crystal  functional  remark  hop frequency per pathway in the easiest direction at 25 °C [s⁻¹]  hop frequency per pathway in the easiest direction at 100 °C [s⁻¹]  hop frequency per pathway in the easiest direction at 250 °C [s⁻¹]  hop frequency per pathway in the easiest direction at 400 °C [s⁻¹]
single Ru adatom on the Cu_0.75Ge_0.25 top layer of Cu(111)  transition-state theory on r²SCAN+rVV10  not checked against measurements; functionals disagree on its spin; the added element's arrangement is assumed  3e+07  3e+08  4.1e+09  1.8e+10
single Cu adatom on the Ru_0.75Ge_0.25 top layer of Ru(0001)  transition-state theory on PBEsol  not checked against measurements; the added element's arrangement is assumed  1e+08  7.2e+08  6.7e+09  2.3e+10